Calculated properties

- isolated Bi atom adsorbed at the B-type ledge of Zn(0001) (triangular microfacet geometry): r2SCAN+rVV10 (remark: this method missed its lab check on metal adatoms; probably depends on the cell's size; one such structure, met by chance) adsorption energy from the free atom, once it has entered or rearranged the surface -2.798 eV
- a shorted capacitor of wurtzite Al0.67Sc0.33N (0001) between Pt(111) electrodes, 8 cation planes thick, ordered alloy with zigzag chains of the rarer cation, fcc Pt strained to fit the film, abrupt single-domain model, polarized from bottom to top, with one added N atom in the layer of cation plane 3 from the bottom, one per 55 Å², neutral cell, planes counted from the interface that the polarization points away from: r2SCAN+rVV10 (remark: not checked against measurements) out-of-plane polar cation-anion offset in cation plane 1 0.45 Å, out-of-plane polar cation-anion offset in cation plane 2 0.53 Å, out-of-plane polar cation-anion offset in cation plane 3 0.65 Å, out-of-plane polar cation-anion offset in cation plane 4 0.51 Å, out-of-plane polar cation-anion offset in cation plane 5 0.50 Å, out-of-plane polar cation-anion offset in cation plane 6 0.50 Å
- layered hexagonal (held flat) Al0.75Sc0.25N with Ca on 8.33% of the cation sites and Ti on 8.33% of the cation sites, stress-free, one quasi-random Al28Sc12Ti4Ca4N48 cell: HSE06 on r2SCAN+rVV10 geometries (remark: not checked against measurements) energy relative to the wurtzite phase 82.6 meV per formula unit
- V_O near the SiO<sub>2</sub>/Si<sub>0.5</sub>Ge<sub>0.5</sub>(001) interface, Si<sub>0.5</sub>Ge<sub>0.5</sub> strained to Si, 2.0 Å into the amorphous SiO2 from interface 1, total charge 0, reaction: Si-Si + H2 → Si-H + H-Si: HISS (remark: one path at one site in one model; may include a change elsewhere in the stack; not checked against measurements) energy of the initial state relative to the neutral site alone and H2 in the gas 0.23 eV, energy of the transition state relative to the neutral site alone and H2 in the gas 2.15 eV, energy of the final state relative to the neutral site alone and H2 in the gas -0.62 eV
- Cu [Fm-3m], in shear on (111) along [1-10], other stresses relaxed: r²SCAN true shear stress (at 17.5% shear strain) 2.33 GPa
- amorphous In-Zn-O with In:Zn = 2:1, O atom (bonded to 3 In and 1 Zn at 1.98 to 2.35 Å), defect-free quenched configuration #5: r2SCAN with semicore states (remark: such values missed their lab check; a learned potential made the glass) quadrupole coupling C_Q of ¹⁷O 2.06 MHz
- AlN, complex of interstitial N and Ge replacing Al, charge +1, spin 1/2, about Cs symmetry, nucleus: Al with 4 N at 1.86 to 1.88 Å, 1.88 Å from the atom with the most spin: DD-PBE0 on HSE06 geometries (remark: the isotropic part lacks core polarization) isotropic ²⁷Al hyperfine coupling a -17.0 MHz, axial ²⁷Al hyperfine coupling b (A∥ = a + 2b) -0.42 MHz
- Langmuir–Hinshelwood reaction of Rh(acac)* with H* to Rh* + Hacac* on the Rh(100) facet, Hacac: acetylacetone (enol), acac: acetylacetonate: rev-vdW-DF2 (remark: this method puts whole depositions too far uphill) reaction energy (each species adsorbed separately) 0.06 eV
- monoclinic HfO<sub>2</sub>(010) slab contacted on both sides by TiN(001), O atom (bonded to 3 Hf at 2.10 to 2.45 Å and 1 La at 2.29 Å; bonded to the added La; 3.2 Å into the monoclinic HfO2(010) from the electrode's outer plane) at La on Ti's site (1.0 Å outside the electrode's outer plane) in a stack: LAK ΔSCF on r2SCAN geometries (remark: atoms' shifts narrowly missed their lab check; one small model of the interface; the stack has a lower, rebuilt form; includes a wider rearrangement of the stack; the shift's zero is unsure by a few tenths of an eV) core-level O 1s binding-energy shift (relative to the mean line 3 to 5.5 Å from the metal in the monoclinic HfO2(010) without the defect) -0.60 eV
- gas-phase reaction Ga(C<sub>2</sub>H<sub>5</sub>)<sub>2</sub>F + HF → Ga(C<sub>2</sub>H<sub>5</sub>)F<sub>2</sub> + C<sub>2</sub>H<sub>6</sub>: PW6B95-D3(BJ)//ωB97X-D3(BJ) reaction enthalpy at 298 K -110.4 kJ/mol
- β-Si<sub>3</sub>N<sub>4</sub>(0001) covered with NH<sub>2</sub> (6.0 nm⁻²) and NH (6.0 nm⁻²), band of the symmetric Si-N stretch of N bonded to Hf and two Si (mixed with the Si-N stretch of NH bonded to Hf and Si; one mode per cell) at the reacting site after the step N-H* + N-Hf(NH2)3* → (N)2Hf(NH2)2* + NH3 (earlier: HfCl4 binds at N-H and loses Cl as HCl, then NH3 replaces the grafted group's Cl with NH2, releasing HCl (three times)), computational cell 1.5 nm² in area: r2SCAN+rVV10 (remark: the product may have lower forms) mean length of the stretching bonds 1.674 Å, Cartesian force constant between the bond's two atoms (along the bond) 23.4 eV/Å², share of the named motion in the band 33 %
- InP, complex of a P-on-In antisite and C replacing P, charge -1, atom: P with 1 C at 1.73 Å, part of the defect: PBEsol ΔSCF on r2SCAN geometries (remark: such values missed their lab check, which had only other elements; one k-point can split like atoms by about 0.3 eV) core-level P 2p binding-energy shift (relative to the perfect crystal) 1.00 eV
- water impurity in amorphous Ga<sub>2</sub>O<sub>3</sub> (one extra H2O, in molecular form or as two OH groups), Fermi energy at the CB minimum, versus gaseous H2O: r²SCAN (remark: a learned potential made the glass; not checked against measurements, and a related check on crystals missed; without dispersion) standard deviation over sites beside voids of the formation energy (charge 0, as two hydroxyls) 0.52 eV, standard deviation over sites beside voids of the formation energy (charge 0, as a whole molecule) 0.42 eV
- AlRu [Pm-3m], random substitution of aluminum by tin, 11.8 defects per 100 lattice sites, i.e. 24% of the Al sublattice: GGA-PBEsol root-mean-square displacement of the atoms from their lattice sites 0.05 Å, largest principal strain against the perfect crystal at equal volume (in any cell, uncertain by up to 2 points) 0.1 %
- near-interface V_S–F defect in an a-HfO<sub>2</sub>/ML MoS<sub>2</sub> stack, 1.5 Å from interface 1 in monolayer MoS<sub>2</sub>: HSE06+D3(BJ) (remark: one site in one model; not checked against measurements) binding energy (positive if bound) relative to interstitial F 0.3 Å into the monolayer MoS2 (Fermi level at the VBM of monolayer MoS2) 2.72 eV, binding energy (positive if bound) relative to interstitial F 0.3 Å into the monolayer MoS2 (Fermi level at mid-gap of monolayer MoS2) 0.79 eV, binding energy (positive if bound) relative to interstitial F 0.3 Å into the monolayer MoS2 (Fermi level at the CBM of monolayer MoS2) -1.21 eV
- Al<sub>3</sub>Ir [P6<sub>3</sub>/mmc], brittle cleavage parallel to the (0001) crystallographic plane, isotypic with Na<sub>3</sub>As, fracture between layers 1.24 Å apart, Al exposed on both fracture faces: RPBE on rescaled r2SCAN geometries (remark: not checked against measurements; may depend on the slab's thickness) relaxed work of separation (both faces together, in the 1×1 cell) 2.53 J/m²
- short-circuited Rh/PbZr<sub>0.5</sub>Ti<sub>0.5</sub>O<sub>3</sub>/Rh heterostructure (tetragonal P4mm film, all layers (001)-oriented), 16 cation planes thick, ending in (Zr,Ti)O2 below and PbO above, ordered alloy, fcc Rh strained to fit the film, single domain, at the bottom electrode: PBEsol with a finer k-mesh on r2SCAN+rVV10 geometries (remark: the same calculation in r2SCAN+rVV10 missed its lab check; the electrode is strained by up to 6.0%; an interface reacted; includes any change in the interface's bonding) change in the electron barrier on polarization switching (pointing away from the electrode minus toward it) 0.66 eV
- monoclinic HfO<sub>2</sub> [P2<sub>1</sub>/c], complex of In replacing Hf and In replacing Hf, charge -1, spin 1/2, about C1 symmetry, nucleus: O with 1 Hf at 2.12 Å and 2 In at 2.19 to 2.27 Å, with the most spin: PBEsol on HSE06 geometries (remark: this charge is never the stable one) isotropic ¹⁷O hyperfine coupling a -21.1 MHz, axial ¹⁷O hyperfine coupling b (A∥ = a + 2b) -82.2 MHz, quadrupole coupling eQVzz/h of ¹⁷O -8.29 MHz, net spin on the atom (in its Voronoi cell) 0.566 electrons
- bond-breaking step IrH(PF<sub>3</sub>)<sub>4</sub>* → Ir(PF<sub>3</sub>)<sub>4</sub>* + hydrogen adatom on iridium (111) with a preadsorbed PF<sub>3</sub> density of 1.9 nm⁻², slab area 1.61 × 10⁻¹⁴ cm² per cell: r2SCAN+rVV10//rev-vdW-DF2 (remark: the same calculation in rev-vdW-DF2 missed its lab check on clean surfaces' barriers; an adsorbed state may be short-lived; only a state on top of the layer, and a chemisorbed one may have been missed; no saddle, as the path falls straight to the products; further bonds break past the saddle; the top lies below the separated reactants or products) energy of the proposed path's top above the adsorbed reactant -0.15 eV
- Ge(100)-2×1 covered by OH and H (one each per dimer), same-side OH arrangement along the dimer row, reaction O-H* + SiH2Cl2 → O-SiH2Cl* + HCl (first ligand exchange), slab model with a 1.28 nm² lateral cell: r2SCAN+rVV10 (remark: this method missed its lab check on barriers) activation barrier (from the adsorbed state) 0.23 eV, transition-state energy (relative to the separated reactants) -0.32 eV, reverse barrier (from the adsorbed products) 0.48 eV, overall barrier (largest rise from any state to a later one, desorption included) 0.47 eV
- cluster of 5 Al atoms on the bare TiC(100) surface, minimum-energy piled-up or vertical arrangement: r2SCAN+rVV10 shortest Al-Al distance within the cluster 2.71 Å, shortest distance to a surface C atom 1.97 Å, net Bader charge on the cluster 2.71 e, net Hirshfeld spin moment on the cluster 0.0 μB, adhesion energy against the free cluster frozen in this shape (positive if bound) 8.77 eV
- sapphire (Al<sub>2</sub>O<sub>3</sub>), complex of Si replacing Al and C replacing O, charge +1, spin 1, about C1 symmetry, nucleus: Al with 5 O at 1.83 to 2.03 Å and 1 C at 2.14 Å, 2.14 Å from the atom with the most spin: PBEsol on HSE06 geometries (remark: the isotropic part lacks core polarization) isotropic ²⁷Al hyperfine coupling a 19.1 MHz, axial ²⁷Al hyperfine coupling b (A∥ = a + 2b) 3.91 MHz
- amorphous Ga-Zn-O with Ga:Zn = 2:1, O atom (neighbours Zn at 1.81 Å (which has 4 O), Zn at 1.84 Å (4 O), Zn at 1.91 Å (5 O)), defect-free, melt-quenched sample 2, broadened by 1 eV, energy scale aligned to the experimental peak of ZnO: LAK with a full core hole on r2SCAN geometries (remark: not checked against measurements; a learned potential made the glass) peak cross-section of the O K-edge absorption (1st of 4 peaks) 0.73 Mb, peak cross-section of the O K-edge absorption (2nd of 4 peaks) 0.69 Mb, peak cross-section of the O K-edge absorption (3rd of 4 peaks) 0.65 Mb, peak cross-section of the O K-edge absorption (4th of 4 peaks) 0.59 Mb
- surface step Ru(CO)<sub>5</sub>* + O* → Ru(CO)<sub>4</sub>* + CO<sub>2</sub>* on an Ru(0001) slab carrying 10.1 preadsorbed O atoms per nm², slab area 1.59 × 10⁻¹⁴ cm² per cell: harmonic transition-state theory on RPBE//rev-vdW-DF2 (remark: an adsorbed state may be short-lived; the path may rise further; only an estimate, as no saddle converged; may be too fast, as any rise to the separated fragments isn't counted) log10 of the forward rate constant in s⁻¹ (200 °C, per site at unit coverages) -8.3, log10 of the forward rate constant in s⁻¹ (300 °C, per site at unit coverages) -4.5, log10 of the forward rate constant in s⁻¹ (400 °C, per site at unit coverages) -1.9
- pristine tungsten (110) substrate, Al atom (bonded to 3 C, and to 3 W of the surface) of intact adsorbed AlEt3, adsorbate coverage of 0.88 per nm²: r2SCAN+rVV10 (remark: at best metastable, as a reacted form is lower) shortest bond length Al-C 1.99 Å, longest bond length Al-C 2.16 Å, shortest bond length Al-W (to the surface) 2.63 Å, longest bond length Al-W (to the surface) 2.70 Å, height above the adsorbate-free surface's top heavy atom 2.1 Å
- gaseous Zr(CF3)(OMe)3, name: trimethoxo(trifluoromethyl)zirconium: binary-encounter-Bethe (BEB) theory on G0W0 levels//ωB97X-D3(BJ) (remark: not checked against measurements) electron-impact ionization rate coefficient (Maxwellian electrons, kT = 2 eV) 3.4e-16 m³/s, electron-impact ionization rate coefficient (Maxwellian electrons, kT = 3 eV) 3.2e-15 m³/s, electron-impact ionization rate coefficient (Maxwellian electrons, kT = 5 eV) 2.4e-14 m³/s, electron-impact ionization rate coefficient (Maxwellian electrons, kT = 10 eV) 1.4e-13 m³/s
- SiH3SiH2SiH2 adsorbed on Co/Si-terminated CoSi(100) precovered with 2.6 acac per nm², 1.56 nm² cell, acac: acetylacetonate: RPBE//rev-vdW-DF2 (remark: the same calculation in rev-vdW-DF2 missed its lab check on clean surfaces) formation energy (against SiH4(g) and H2(g)) 0.33 eV
- diamond(100)-(2×1), with one H on each dimer atom, after replacing 11.9 H per nm² by Br, periodic surface cell, 1.01 nm² in area: r2SCAN+rVV10 (remark: a rebuilt layer, which a real surface needn't reach; from a provisional projection) mean ICOHP of the intact back bonds to C before the modification (lifted surface C bonded to 1 Br of the added atoms) -10.65 eV, mean ICOHP of the intact back bonds to C after the modification (lifted surface C bonded to 1 Br of the added atoms) -15.17 eV
- otherwise unpassivated Si(001)-2×1 with one Ge surface layer, band of the symmetric Ge-Si stretch of SiH2 bonded to two Ge (one mode per cell) at the reacting site before the step SiH2* → SiH* + H* (bridging neighbouring atoms of two dimers in one row (Ge and Ge)), computational cell 2.4 nm² in area: GGA-PBEsol mean length of the stretching bonds 2.448 Å
- TaSi2 [P6222], free-standing 0.45 nm diameter [10-10] nanowire, 9 atoms per repeat, as Ta3Si6: PBEsol on rescaled r2SCAN geometries (remark: this method missed its lab check on elements' work functions; partly reconstructed from the ideal cut) work function 4.48 eV
- O vacancy with Mg in place of Hf beside it near the interface of amorphous HfO2 on amorphous SiO2, depth in a-HfO<sub>2</sub> = 0.3 Å, relative to interface 1: r²SCAN (remark: one site in one model; shallow levels aren't counted) stable charge with the Fermi level at the VBM of amorphous HfO2 0.00 e, stable charge with the Fermi level at the CBM of amorphous HfO2 -2 e
- Al(CH<sub>3</sub>)<sub>3</sub> adsorbed on the F-precovered (9.8 nm⁻²), Al/Ir-terminated IrAl(110) surface, slab area 1.02 × 10⁻¹⁴ cm² per cell: rev-vdW-DF2 (remark: the surface itself rearranges; the layer rearranges into a higher form than its reference, and a lower one may exist; an adsorbed state may be short-lived; it may split as it lands; the layer has a lower arrangement that the search missed; the search may have missed a lower arrangement of the layer; may include a further rebuilding of the surface) shortest bond from adsorbate Al to surface Al 2.88 Å, shortest bond from adsorbate Al to surface Ir 2.89 Å, shortest bond from adsorbate C to surface Ir 2.22 Å, longest Al-C bond length within the adsorbate 2.38 Å